At the HSE level, a Sn_In center in BaIn2O4 (P2_1/m, No. 11) (2e site (0.84, 0.25, 0.89)) shows a transition level ε(+1/0) measured from the VBM of 3.67 eV and a donor ionization energy (+1/0) of 0.03 eV.
According to r²SCAN, a (011) slab of Ba2MoO5 (P1, No. 1) (O (out of BaO) termination above O, MoO, Ba (out of BaO) and O) has a mean surface excess energy per unit area of 0.43 J m⁻², an E − E_VBM of occupied surface states of 0.25 eV, an offset of the empty surface band minimum below the bulk CBM of 0.11 eV and an azimuthally averaged mean surface stress (tensile > 0) of 0.3 N/m.
According to r2SCAN with HSE06 band edges, an Y_Nb center in fergusonite YNbO4 (remark: further charges may be stable) has a zero-phonon line for electron capture in charge state -1 of 3.80 eV, a lattice relaxation energy for electron capture by the -1 charge state of 1.15 eV, an average vibrational quantum for electron capture by a centre of charge -1 of 50 meV, a S (Huang–Rhys, lower bound) for e⁻ capture at q = -1 of 23.1, a classical NMP barrier (e⁻ capture, initial charge state -1) of 1.52 eV and a peak photon energy emitted if electron capture by the -1 charge state is radiative of 2.65 eV.
At the r2SCAN+rVV10 with HSE06 band edges level, N on Te's site in YAgTe2 (P-421m) (in the growth that favours it most) shows a formation energy at the VBM for charge state 0 of 2.47 eV and a formation energy at the VBM for charge state -1 of 2.49 eV.
At the r²SCAN level, the (101) surface of MnSn2 (I4/mcm) (ending in Sn over Mn) shows a m_loc of the uppermost Mn sites of 3.91 μ_B.
According to r²SCAN, the (101) surface of ZrIn2 (I41/amd) (ending in In over In, In and Zr) has a specific surface energy of 1.25 J m⁻².
At the r2SCAN with HSE06 band edges level, a P_Si center in SrSnSi3O9 (P-6c2, No. 188) shows a number of unpaired electrons per defect of charge +1 of 0.00, a number of unpaired electrons per defect of charge 0 of 1 and a number of unpaired electrons per defect of charge -1 of 0.00.
According to HSE, a V_Sr center in Sr2ZrO4 (Pbam, No. 55) has a transition level ε(+4/+2) measured from the VBM of 0.36 eV, a transition level ε(+4/+2) measured down from the CBM of 4.75 eV, a transition level ε(+2/+1) measured from the VBM of 0.80 eV and a transition level ε(+2/+1) measured down from the CBM of 4.31 eV.
According to r²SCAN, a (011) slab of La3Pt4Ga4 (Immm, No. 71) (LaGa termination above Pt) has a surface relaxation Δz of the outer Ga atoms (relative to the slab center, outward positive) of -0.17 Å and a surface relaxation Δz of the outer La atoms (relative to the slab center, outward positive) of -0.11 Å.
According to r²SCAN, a (0001) slab of LaYCu2Si2 (P-3m1, No. 164) (CuSi termination above Y and, on the other side, La termination above CuSi) has a mean surface excess energy per unit area of 1.65 J m⁻² and an azimuthally averaged mean surface stress (tensile > 0) of 1.8 N/m.
At the PBE0 level, the F_O–Sc_Hf complex in m-HfO2 shows an Eb (energy released on pairing) for F_O[+1] + Sc_Hf[0] ⇌ (F_O–Sc_Hf)[+1] of 0.20 eV, an Eb (energy released on pairing) for F_O[+1] + Sc_Hf[-1] ⇌ (F_O–Sc_Hf)[0] of 0.54 eV and an Eb (energy released on pairing) for F_O[0] + Sc_Hf[-1] ⇌ (F_O–Sc_Hf)[-1] of 0.40 eV.
At the r²SCAN level, the (0001) surface of Zr5NiSb3 (P63/mcm) (ending in half a plane of Zr2Ni over Zr3Sb3) shows an isotropic part of the surface stress tensor (positive for tension) of 1.7 N/m.
At the r2SCAN+rVV10 level, Y4As3 (R-3m, No. 166) shows an E_exfol of 111.0 meV/Å², an E_exf per atom of 228 meV/atom, a monolayer DOS at EF of 0.27 per eV per atom, a monolayer WF of 3.33 eV and a net magnetisation M of the isolated layer of 2.09 μB per formula unit.
According to r2SCAN+rVV10 with HSE06 band edges, Ba2OSe (Pmn2_1, No. 31) has an EC − EF at the n-type dopability limit of -0.58 eV.
At the r²SCAN level, a (100) slab of cubic HfV2O7 (Pa-3, No. 205) (O termination above V, from the bulk band edges) shows an ionization energy of 9.28 eV.
At the r²SCAN level, the random-alloy phase of Zr5Pt2.25Sb0.75 (P6_3/mcm, No. 193) shows an average Zr–Pt bond length of 2.92 Å, an average Zr–Sb bond length of 2.99 Å, a mean nearest-neighbour Pt–Pt distance of 3.22 Å, an average Pt–Sb bond length of 3.43 Å and a mean nearest-neighbour Sb–Sb distance of 3.44 Å.